DFT results

Formula; Case; Method; Remark; Result
M-phase (P21/c) ZrO₂ (011) film with 8 layers of metal ions and vacuum on both sides; +1.5% equibiaxial strain, adsorbate-free; one-shot HSE06 on r²SCAN+rVV10 orbitals and geometries; "not checked against measurements; the k-mesh can miss a band edge"; E_ea relative to the bulk conduction-band edge (mean of both sides) 1.60 eV
a free-standing (101) film of 8 cation layers cut from polar orthorhombic (Pca21) HfO2; polar axis c, with 1 × (O replaced by N on the positive face and H⁺ added on the negative face) per 36 Å² cell; r²SCAN+rVV10; "not checked against measurements; sensitive to the arrangement of H; the k-mesh can miss a band edge"; "E_ea relative to the bulk conduction-band edge (positively polarised face) 1.92 eV; electron affinity from the bulk CBM at the negative polar surface 1.17 eV"
M-phase (P21/c) Hf₀.₅Zr₀.₅O₂ (010) film with 6 layers of metal ions and vacuum on both sides; clean slab, biaxial strain ε = +1.5%, Hf planes alternating with Zr planes; HSE06 on r²SCAN+rVV10 geometries; "not checked against measurements; the k-mesh can miss a band edge"; E_ea relative to the bulk conduction-band edge (mean of both sides) 3.50 eV